Simulation summary

crystal	system	theory	remark	C_Q (e²qQ/h) of ¹¹⁵In [MHz]
amorphous InGaZnO4 generated with a cooling rate of 3 K/ps	In atom (bonded to 6 O; 3.60 Å from the defect) at interstitial H (charge +1; as a hydroxyl; nearest metals Ga at 2.3 Å, Ga at 2.7 Å, In at 2.8 Å, Zn at 2.9 Å and In at 3.0 Å)	LAK on r²SCAN geometries	such values missed their lab check, which had only other elements; a learned potential made the glass; includes a lasting rearrangement of the glass	201